Computed values

Formula & Symmetry & Functional & Lattice constant a [Å] & Lattice constant b [Å] & Lattice constant c [Å] \\
\hline
Cu$_7$Co & No. 10 & r²SCAN & 4.373 & 2.532 & 8.419 \\